Computed values

crystal & system & theory & remark & result \\
\hline
hydrogenated amorphous silicon carbide (SiC:H) with 42% H (modelled as Si40C44H60) & reaction Si-C + H2S → Si-SH + H-C of one molecule with one Si-C bond, at one 1.9 Å bond picked for a low transition state, with the attacked Si bonded to 4 C, and the leaving C to 4 Si at angles of 84°, 104° and 136° to the bond & transition-state theory on r2SCAN+rVV10 & not checked against measurements; the glass is a bond-switching model; rough, as the saddle's unstable mode wasn't resolved; no tunnelling or back reaction & lg A at 900 °C (prefactor A in s⁻¹, incl. ZPVE contribution) 12.3 \\
amorphous As2Se3 & reaction As-As + HCl → As-Cl + H-As of one molecule with one As-As bond, at one 2.5 Å bond picked as typical, with the attacked As bonded to 2 Se and 1 As, and the leaving As to 2 Se and 1 As at angles of 89° and 101° to the bond & transition-state theory on r2SCAN+rVV10 & not checked against measurements; a learned potential made the glass; the highest of 2 saddles; no tunnelling or back reaction & lg A at 25 °C (prefactor A in s⁻¹, incl. ZPVE contribution) 12.4; base-10 logarithm of the unimolecular rate constant in s⁻¹ for reaction of the pre-reactive complex at 400 °C 5.9; log10 per-bond rate (s⁻¹, equilibrated with 1 bar of gas, 400 °C) -3.1; lg A at 400 °C (prefactor A in s⁻¹, incl. ZPVE contribution) 12.4; base-10 logarithm of the unimolecular rate constant in s⁻¹ for reaction of the pre-reactive complex at 900 °C 8.7; log10 per-bond rate (s⁻¹, equilibrated with 1 bar of gas, 900 °C) 0.6 \\
densified glassy SiO₂ & reaction Si-O + HCl → Si-Cl + H-O of one molecule with one Si-O bond, at a typical Si–O–Si linkage of 137°, breaking bond 1.62 Å, target Si bonded to 4 O, leaving O to 2 Si & transition-state theory on r2SCAN+rVV10 & not checked against measurements; the glass is a bond-switching model; the highest of 2 saddles; rough, as the saddle's unstable mode wasn't resolved; no tunnelling or back reaction & lg A at 25 °C (prefactor A in s⁻¹, incl. ZPVE contribution) 11.1; base-10 logarithm of the unimolecular rate constant in s⁻¹ for reaction of the pre-reactive complex at 400 °C 2.4; log10 per-bond rate (s⁻¹, equilibrated with 1 bar of gas, 400 °C) -15.6; lg A at 400 °C (prefactor A in s⁻¹, incl. ZPVE contribution) 11.8; base-10 logarithm of the unimolecular rate constant in s⁻¹ for reaction of the pre-reactive complex at 900 °C 6.6; log10 per-bond rate (s⁻¹, equilibrated with 1 bar of gas, 900 °C) -6.9 \\
amorphous-phase GeSe & reaction Ge-Ge + HF → Ge-F + H-Ge of one molecule with one Ge-Ge bond, at one 2.5 Å bond picked for a low product, with the attacked Ge bonded to 3 Se and 1 Ge, and the leaving Ge to 4 Ge at angles of 82°, 107° and 112° to the bond & transition-state theory on r2SCAN+rVV10 & not checked against measurements; a learned potential made the glass; no tunnelling or back reaction & lg A at 25 °C (prefactor A in s⁻¹, incl. ZPVE contribution) 14.6; base-10 logarithm of the unimolecular rate constant in s⁻¹ for reaction of the pre-reactive complex at 400 °C 5.0; log10 per-bond rate (s⁻¹, equilibrated with 1 bar of gas, 400 °C) -2.8; lg A at 400 °C (prefactor A in s⁻¹, incl. ZPVE contribution) 13.8; base-10 logarithm of the unimolecular rate constant in s⁻¹ for reaction of the pre-reactive complex at 900 °C 8.5; log10 per-bond rate (s⁻¹, equilibrated with 1 bar of gas, 900 °C) 1.1 \\